DFT results

When Os(Nb) in NNb₂ (space group P3̄1m) is calculated with PBEsol on r2SCAN geometries (remark: not checked against measurements), the dissolution energy of Os with elemental bulk Os and Nb as reference states is 2.64 eV. When amorphous Si₂N₂O with one added Sr atom (q = +2, midgap Fermi level, mean over the most stable site in each supercell) is calculated with r2SCAN+rVV10 on r2SCAN geometries (remark: not checked against measurements; a learned potential made the glass; the guest binds to a flaw of the glass in some cells), the insertion energy relative to bulk Sr is -1.97 eV and the dissolution energy with respect to a free Sr atom is -3.95 eV. We ran PBEsol on r2SCAN geometries on Sn(Al) in Al₃Ru₂ (space group I4/mmm) (lowest of the nonequivalent sites, elemental-reference or zero-vacancy-energy bounds for the rich limits, equilibrium with other compounds disregarded) (remark: not checked against measurements) and found that its defect formation energy of dissolved Sn, Ru-rich chemical potentials, bulk Sn reference is -0.07 eV and its defect formation energy of dissolved Sn, Al-rich chemical potentials, bulk Sn reference is 1.05 eV. We ran optB86b-vdW on r2SCAN geometries on Fe(W) in NW (space group Pm3̄m) (remark: not checked against measurements) and found that its dissolution energy of Fe with elemental bulk Fe and W as reference states is 1.70 eV. When Ir on C's site in Ti2AlC (space group P63/mmc) is calculated with optB86b-vdW on r2SCAN geometries (remark: not checked against measurements), the dissolution energy of Ir with bulk Ir and diamond as reference states is 4.98 eV. When Ge on Ni's site in Ni2Al3 (space group P-3m1) (rich limits set by the pure elements or spontaneous vacancies, ignoring other compounds) is calculated with r2SCAN meta-GGA (remark: not checked against measurements), the defect formation energy of dissolved Ge, Ni-rich chemical potentials, bulk Ge reference is 2.05 eV and the defect formation energy of dissolved Ge, Al-rich chemical potentials, bulk Ge reference is 0.45 eV. We ran PBEsol on r2SCAN geometries on Gaᵢ in NTa (space group P6̄m2) (remark: not checked against measurements; it pushes an atom of N off its site) and found that its heat of solution of Ga from bulk gallium is 10.41 eV. When an interstitial Fe atom in amorphous hydrogenated silicon carbonitride, a-SiCN:H, containing 39 at.% H (net charge 0, mean of per-cell minimum-energy sites) is calculated with r2SCAN meta-GGA (remark: not checked against measurements; the glass is a bond-switching model), the insertion energy relative to bulk Fe is 2.06 eV and the dissolution energy with respect to a free Fe atom is -2.57 eV. When Ga(N) in NTi₂ (space group P4₂/mnm) is calculated with RPBE on r2SCAN geometries (remark: not checked against measurements), the Ga impurity formation energy, referenced to bulk Ga and N₂ is 6.05 eV. We ran RPBE on r2SCAN geometries on Sc on Ti's site in TiSi (space group Pnma) (remark: not checked against measurements) and found that its dissolution energy of Sc with elemental bulk Sc and Ti as reference states is 0.19 eV. When one Cl2 molecule in TiSi₂O₆ in non-crystalline form (deepest energy well in a single cell, centered 2.89 Å from the closest atom of the undisturbed matrix, with a closest contact of 2.83 Å between Cl and O) is calculated with r2SCAN on r2SCAN+rVV10 geometries (remark: not checked against measurements; a learned potential made the glass; for the intact gas, which may also react with the glass), the ΔE_sol (free gas → dissolved state, negative if exothermic) is -0.20 eV. We ran RPBE on r2SCAN geometries on interstitial Li in W2C (space group P-31m) (remark: not checked against measurements) and found that its heat of solution of Li from bulk lithium is 2.79 eV. When Ge(Si) in Si₃Ti₅ (space group P6₃/mcm) is calculated with r2SCAN meta-GGA (remark: not checked against measurements), the dissolution energy of Ge with elemental bulk Ge and Si as reference states is 0.15 eV. When Caᵢ in N₆Ta₅ (space group P6₃/mcm) is calculated with r2SCAN meta-GGA (remark: not checked against measurements; the ideal crystal is unstable in this method), the heat of solution of Ca from bulk calcium is 0.06 eV. When an extra Ir atom in organosilicate glass (SiCOH) with one methyl group to three Si (charge -1, Fermi level at mid-gap, mean over cells' lowest sites) is calculated with r2SCAN meta-GGA (remark: not checked against measurements; the glass is a bond-switching model), the insertion energy relative to bulk Ir is 4.72 eV and the dissolution energy with respect to a free Ir atom is -2.38 eV. When Mg(Si) in Pd₂Si (space group P6̄2m) (most stable of the symmetry-inequivalent sites) is calculated with PBEsol on r2SCAN geometries (remark: not checked against measurements), the dissolution energy of Mg with elemental bulk Mg and Si as reference states is 0.59 eV. When an extra W atom in amorphous GeS2 (charge 0, mean over cells' lowest sites) is calculated with DD-PBE0 on r2SCAN geometries (remark: not checked against measurements; a learned potential made the glass; the guest binds to a flaw of the glass in some cells), the dissolution energy with respect to a free W atom is -8.57 eV. We ran PBEsol on rescaled r2SCAN geometries on helium trapped by the cobalt vacancy in CoSi (space group P2₁3) (He neighbors: 7 Si + 6 Co, incl. vacancy formation energy, μ(He) from He(g), μ(Co) from elemental Co) (remark: not checked against measurements) and found that its solution energy E_sol excluding zero-point energy is 3.61 eV and its zero-point-corrected dissolution energy (zero-point term from r²SCAN) is 3.74 eV. When an extra Ti atom in amorphous Al3O3N (charge +1, Fermi level at mid-gap, mean over cells' lowest sites) is calculated with DD-PBE0 on r2SCAN geometries (remark: not checked against measurements; a learned potential made the glass), the dissolution energy with respect to a free Ti atom is -3.90 eV. We ran r2SCAN+rVV10 on rescaled r2SCAN geometries on oxygen trapped by the titanium vacancy in CTi (space group Fm3̄m) (O at Ti vacancy, 5 Ti and 2 C neighbours, host C displaced off lattice sites, vacancy formation included, O₂ gas and elemental Ti references) (remark: not checked against measurements) and found that its solution energy E_sol excluding zero-point energy is 1.39 eV and its zero-point-corrected dissolution energy (zero-point term from r²SCAN) is 1.42 eV. When Ag on Ta's site in Ta2AlC (space group P63/mmc) is calculated with optB86b-vdW on r2SCAN geometries (remark: not checked against measurements), the dissolution energy of Ag with elemental bulk Ag and Ta as reference states is 3.07 eV. When Clᵢ in B₂Zr (space group P6/mmm) (minimum-energy position, CN = 2 (Cl–B), via dissociation of HCl into dissolved Cl and free H₂) is calculated with PBEsol on rescaled r2SCAN geometries (remark: not checked against measurements), the solution energy E_sol excluding zero-point energy is 11.68 eV and the zero-point-corrected dissolution energy (zero-point term from r²SCAN) is 11.73 eV. We ran r2SCAN+rVV10 on rescaled r2SCAN geometries on interstitial Cl in IrSi (space group Pnma) (most stable site, Cl taken from HCl with release of H2) (remark: not checked against measurements; the small cell strains the interstitial, raising its energy) and found that its solution energy E_sol excluding zero-point energy is 5.67 eV and its zero-point-corrected dissolution energy (zero-point term from r²SCAN) is 5.69 eV. When amorphous La₂Hf₂O₇ with one added Ru atom (q = +4, midgap Fermi level, mean over the most stable site in each supercell) is calculated with HSE06 on r2SCAN geometries (remark: not checked against measurements; a learned potential made the glass), the dissolution energy with respect to a free Ru atom is -2.04 eV. We ran r2SCAN+rVV10 on rescaled r2SCAN geometries on Bᵢ in AlN₂Ti (space group I4₁/amd) (B in its ground-state site, adjacent to 3 N and 1 Al, alpha-rhombohedral boron as the reference state) (remark: not checked against measurements) and found that its solution energy E_sol excluding zero-point energy is 5.87 eV. We ran RPBE on r2SCAN geometries on amorphous ZrB₂ with one added Ag atom (initially placed in the largest voids and relaxed, averaged over sites) (remark: not checked against measurements; a learned potential made the glass) and found that its insertion energy relative to bulk Ag is 1.27 eV. We ran rev-vdW-DF2 on r2SCAN+rVV10 geometries on one He atom in amorphous GeSe (at one cell's lowest site, centred 3.56 Å from the nearest atom of the undisturbed glass, closest contact He to Se 3.56 Å) (remark: not checked against measurements; a learned potential made the glass) and found that its ΔE_sol (free gas → dissolved state, negative if exothermic) is -0.04 eV. When an extra Ru atom in amorphous TeO2 (charge +1, Fermi level at mid-gap, mean over cells' lowest sites) is calculated with r2SCAN+rVV10 on r2SCAN geometries (remark: not checked against measurements; a learned potential made the glass), the insertion energy relative to bulk Ru is 0.86 eV and the dissolution energy with respect to a free Ru atom is -5.81 eV. We ran r2SCAN meta-GGA on Fe on Si's site in TiSi2 (space group Cmcm) (the lowest of the inequivalent sites, rich limits set by the pure elements or spontaneous vacancies, ignoring other compounds) (remark: not checked against measurements) and found that its defect formation energy of dissolved Fe, Ti-rich chemical potentials, bulk Fe reference is -0.25 eV and its defect formation energy of dissolved Fe, Si-rich chemical potentials, bulk Fe reference is 0.46 eV. We ran r2SCAN+rVV10 on r2SCAN geometries on amorphous Al₂O₃ with one added Ag atom (net charge 0, mean of per-cell minimum-energy sites) (remark: not checked against measurements; a learned potential made the glass; the glass settled further in some cells) and found that its insertion energy relative to bulk Ag is 2.54 eV and its dissolution energy with respect to a free Ag atom is -0.64 eV. When argon trapped by the molybdenum vacancy in Mo₃Si (space group Pm3̄n) (Ar at Mo vacancy, 10 Mo and 4 Si neighbours, vacancy formation included, Ar gas and elemental Mo references) is calculated with r2SCAN meta-GGA (remark: not checked against measurements), the solution energy E_sol excluding zero-point energy is 9.10 eV and the solution energy E_sol including zero-point energy is 9.15 eV. When P trapped at a vacancy of Ni in Ni3Al (space group Pm-3m) (P next to 8 Ni and 4 Al, including the vacancy's formation, P taken from PH3 with release of H2, removed Ni referred to the pure element) is calculated with RPBE on rescaled r2SCAN geometries (remark: not checked against measurements; run without spin, though r2SCAN would give the crystal moments), the solution energy E_sol excluding zero-point energy is -0.76 eV and the zero-point-corrected dissolution energy (zero-point term from r²SCAN) is -0.94 eV.